First-principles data

Within PBE, a neutral H interstitial in Sn2Ge5Si (P3m1) (32-atom cell) is found to have a calculated HOMO-LUMO gap of 0.000 eV.
The Zn_S× defect (site 4 of 6) in ordered Cd₀.₂₅Zn₀.₇₅S₀.₇₅Se₀.₂₅ (Cm) (32-atom supercell) was studied in PBEsol, where its calculated HOMO-LUMO gap equals 0.000 eV.
Ga substituting for Li in LiH (Fm-3m) (1 in 27) was studied in PBEsol0, where its calculated HOMO-LUMO gap equals 2.118 eV.
The Ni_As defect in BiCa₄As (I4mm) (1-in-5 replacement) was studied in r2SCAN, where its calculated HOMO-LUMO gap equals 0.000 eV.